r2SCAN + Landauer transport gives the a fault with a vector of about [0.32 -0.5 0.18], which began as the Al-rich antiphase boundary on (1 0 1) with displacement vector 1/2[1 -1 0] in L12 Al3Sc (remark: this method missed its lab check on pure metals' clean boundaries; it slid to another displacement vector as it relaxed) a resistance-area product of 0.755 fΩ m², an average electron reflection coefficient of 30.2 % and a Landauer G/A of 0.3998 ×10¹⁵ S/m².
B3LYP-D4/C-PCM predicts that the transition state in the aqueous cleavage of the Zn-O bond of Zn(OH)(H2O)2-OIn(OH)2(H2O) (a cluster model of an oxide of In, Ga, Zn or Sn, such as IGZO or ITO) by acid hydrolysis with H3O⁺ (3 further explicit waters, etchant at 1 mol/L, hydrolysis; at this point: Zn-O breaks) has a distance between the central Zn and the leaving O of 2.782 Å and a modulus of the imaginary frequency ωi of 95 1/cm.
HISS + transition-state theory with a kT/h prefactor gives an interfacial Si dangling bond (O₂Si back-bonds) at the Si(001)/SiO2 interface, structural model 2 (0.9 Å into the amorphous SiO2 from interface 1, total charge +1, reaction: Si-H + H in a bond of the channel → bare Si + H2) (remark: one path at one site in one model; the bonds that change differ from those named; the same calculation in HSE06 missed its lab check) a log10 of the ZPE-corrected forward rate constant in s⁻¹ at 125 °C of -5.9 and a log10 of the ZPE-corrected forward rate constant in s⁻¹ at 400 °C of 2.0.
HSE06 gives Sn on S's site in free-standing monolayer 1T-HfS2 (remark: a carrier spreads over the cell; such sites, shapes and spins missed their lab check) a total spin moment, charge state +1 of 1 μB, a separation between the Sn atom and its closest neighbour, S, for q = +1 of 2.70 Å and a Bader partial charge on the Sn atom, cell charge +1 of 0.43 e.